Simulation summary

ZrNbMo [Imma], W substituting for Mo, 8.33% W | DFT-HSE06 | density of states within about 0.4 eV of the Fermi level 0.908 states/eV per atom
Al6CoSi2 [#157], neutral Al vacancy (VAl) (12-fold site), 27-atom cell | DFT-HSE06 | density of states within about 0.4 eV of the Fermi level 0.262 states/eV per atom